At the r²SCAN level, BeHg3S2Se2 in #42 shows a Hg–neighbour distance averaged over the 4 closest atoms of 2.625 Å.
According to PET-OMat-S (machine-learned potential), Nb3MoCo2 in #42 has an E_form of -0.1 eV/atom.
At the GGA-PBEsol level, SrPtPdGa2 in #119 shows a mean atomic volume of 19 Å^3/atom.
According to PET-OMat-S (machine-learned potential), Ba2Ag in I4/mcm has an E_form of -0.2 eV/atom.
At the HSE06 level, NbPd2Al in #123 shows a D(E) averaged from about 0.2 eV below to about 0.2 eV above EF of 0.484 states/eV per atom, a mean Fermi velocity ⟨vF⟩ of 5.650 10⁵ m/s, a GH of 73.59 GPa, a modulus of elasticity (Hill average) of 195.4 GPa, an elastic constant C11 of 273.7 GPa and an elastic constant C12 of 121.3 GPa.
According to r²SCAN, InGa2B2As5 in #44 has a mean atomic volume of 20 Å^3/atom.
According to EAM (force field), Ti2W in #139 (remark: without LO-TO splitting) has an ω_max(Γ) of 277 1/cm.
At the GGA-PBEsol level, Hf3TiO8 in #121 (remark: without LO-TO splitting) shows an ω_max(Γ) of 736 1/cm.
At the MN15-L level, CsAgTe in #187 shows a hole conductivity effective mass (directional harmonic mean) of 0.266 m₀.
At the r2SCAN+D3(BJ) level, PtNO2F6 in #65 (at 1.5 GPa) (remark: doubtful: two programs disagree under rVV10) shows a cell parameter a of 6.429 Å and a dilatation ΔV/V of -5.514 %.
At the GGA-PBEsol level, BeCd2ZnSe4 in R3m shows an E_form of -0.6 eV/atom.
According to r2SCAN+rVV10, CaMg2Au2 in #139 has a mean atomic volume of 22 Å^3/atom.
At the MN15-L level, VRuIr2O8 in #71 shows a calculated band gap of 0.0 eV.
At the GW (G₀W₀@HSE06) level, CoSnF6 in #148 shows a calculated band gap of 5.6 eV.
At the r²SCAN level, Ti3Sn in Pm-3m (+0.5% uniaxial strain along [111]) shows a calculated band gap of 0.0 eV.
According to PET-OMAD-S (machine-learned potential), Ru3Pd3Ge2Si in #174 has a GH of 47.86 GPa, a modulus of elasticity (Hill average) of 133.0 GPa, an elastic constant C11 of 258.6 GPa, an elastic constant C12 of 199.2 GPa, an elastic constant C13 of 170.2 GPa and an elastic constant C33 of 221.9 GPa.
According to B3LYP+SOC, CdIn2GeSbAs3 in #8 (-1.5% uniaxial strain along [010]) has a calculated lowest direct band-gap energy E_dir of 0.441 eV, a ΔE vs. the undeformed cell of 1.572 meV atom⁻¹ and a uniaxial stress σ (positive in tension) of -1.225 GPa.
According to MGGAC, GaAlAsSb in R3m has a me* of 0.10 m₀.
According to HSE06, Mg2HgZnS4 in P-4m2 has a me* of 0.23 m₀.
According to r²SCAN, LaCuGa in #12 (remark: doubtful: the average over energy may be far from the value at the Fermi level itself, and can even change the other way) has a D(E) averaged from about 0.2 eV below to about 0.2 eV above EF of 0.660 states/eV per atom.
According to GGA-PBEsol, LuCaPO in #166 has a static k value of 18.
At the GGA-PBEsol level, SnGe in #44 shows a lowest optical phonon frequency at Γ (imaginary shown as negative) of 31.56 1/cm.
According to r2SCAN+rVV10, ZrReSe3Te in #156 (at 4 GPa) has a cell parameter a of 3.516 Å, a cell parameter along the c axis of 12.50 Å, a theoretical density of 7.964 g/cc, an avg. NN distance rNN of 2.615 Å and a mean Re-site bond distance (CN = 6) of 2.527 Å.
At the LDA level, Cd2Zn3S2Te3 in #160 shows a calculated band gap of 0.0 eV.